Calculated properties

α-cristobalite SiO2(101) with a single-silanol density of 4.9 nm⁻², reaction O-SiH2(NHtBu)* + NH3 → O-SiH(NH2)(NHtBu)* + H2 (co-reactant's ligand exchange; following O-H* + SiH2(NHtBu)2 → O-SiH2(NHtBu)* + tBuNH2; the grafted Si is bonded to one O of the surface), 1.63 nm² surface cell
functional: r2SCAN+rVV10
remark: charges from the smooth valence density
effective Bader charge at the TS geometry of the O atom taking part in the reaction: -1.47 e
effective Bader charge at the TS geometry of the Si atom taking part in the reaction: 3.01 e
effective Bader charge at the TS geometry of the N atom taking part in the reaction: -1.55 e